LDA run on rhombohedral Hg4ZnSeTe4 in R3m (remark: doubtful: it includes the strain energy of another functional's geometry) finished: formation energy = -0.10 eV per atom